DFT results

Task: estimate the HSE06 (relaxed in HSE06) result for interstitial fluorine in low-density amorphous InGaZnO4 (4.75 g/cm³) (fluoride site at q = -1, F–Zn bond lengths 1.94 and 2.05 Å, Fermi level at the CBM, referenced to ½F2) (remark: a learned potential made the glass; not checked against measurements; one site in one model).
Answer: formation energy in charge state -1 -3.14 eV

Task: estimate the PBEsol ΔSCF on r²SCAN+rVV10 geometries result for an O atom (bonded to H and C, and to Ni of the surface) of intact adsorbed HCOOH on bare NiSi(010), in the setting Pnma, whose b is the shortest axis (coverage 0.89 per nm²) (remark: not checked against measurements; the thin slab distorts; the surface is metastable, as it has a lower form).
Answer: ΔBE(O 1s) vs. O bonded to H and C in HCOOH(g), bare-surface work function added -3.11 eV

Task: estimate the ωB97X-D3(BJ) result for gaseous Si(O)MeF (name: fluoro(methyl)oxosilicon).
Answer: zero-point vibrational energy 1.188 eV, lowest vibrational frequency in the harmonic approximation 90 cm^-1 and highest ν_harm 3188 cm^-1

Task: estimate the ωB97M-V//ωB97X-D3(BJ) result for the gas-phase ion-pair formation e⁻ + TiCp(OH) → Ti(OH)⁺ + Cp⁻ + e⁻ (remark: not checked against measurements; unsure, as CCSD(T) disagrees).
Answer: 0 K thermochemical limit for the reaction 9.09 eV